Hg substituting for Al at the Σ7 (321)[-111] symmetric tilt grain boundary in fcc Al, one Hg atom per 0.30 nm² of boundary, pulled along its normal at 0 K with the lateral lattice held, 52-site bicrystal 4.9 Å across at its narrowest with boundaries 14 Å apart, strain counted from the clean bicrystal's length, tension positive; DFT-PBEsol; normal stress at 18% elongation 8.4 GPa; normal stress at 19.5% elongation 8.6 GPa; normal stress at 20.25% elongation 8.7 GPa
interstitial O at the Σ7 (321)[-111] symmetric tilt grain boundary in bcc W, one O atom per 0.38 nm² of boundary, pulled along its normal at 0 K with the lateral lattice held, 60-site bicrystal 5.5 Å across at its narrowest with boundaries 13 Å apart, strain counted from the clean bicrystal's length, tension positive; DFT-PBEsol; normal stress at 0% elongation -7.1 GPa; normal stress at 3% elongation 6.6 GPa; normal stress at 6% elongation 17.8 GPa; normal stress at 9% elongation 26.2 GPa; normal stress at 10.5% elongation 29.4 GPa; normal stress at 11.25% elongation 30.6 GPa
Σ5 (210)[001] symmetric tilt grain boundary in fcc Cu, pulled along its normal at 0 K with the lateral lattice held, 30-site bicrystal 3.6 Å across at its narrowest with boundaries 12 Å apart, 520 eV cutoff, strain counted from the clean bicrystal's length, tension positive; DFT-r2SCAN (remark: not fully relaxed); normal stress at 18.75% elongation 12.2 GPa; normal stress at 19.5% elongation 12.2 GPa; normal stress at 21% elongation 13.0 GPa
interstitial B at the Σ9 (114)[1-10] symmetric tilt grain boundary in bcc Mo, one B atom per 0.21 nm² of boundary, pulled along its normal at 0 K with the lateral lattice held, 36-site bicrystal 4.5 Å across at its narrowest with boundaries 14 Å apart, strain counted from the clean bicrystal's length, tension positive; RPBE; normal stress at 18% elongation 34.2 GPa; normal stress at 21% elongation 35.8 GPa; normal stress at 22.5% elongation 36.2 GPa; normal stress at 23.25% elongation 36.3 GPa
Σ3 (111)[1-10] symmetric tilt grain boundary in fcc Ir, pulled along its normal at 0 K with the lateral lattice held, 12-site bicrystal 2.7 Å across at its narrowest with boundaries 13 Å apart, 450 eV cutoff, strain counted from the clean bicrystal's length, tension positive; DFT-PBEsol; normal stress at 0% elongation 0.3 GPa; normal stress at 3% elongation 19.6 GPa; normal stress at 6% elongation 33.8 GPa; normal stress at 9% elongation 43.8 GPa; normal stress at 12% elongation 50.3 GPa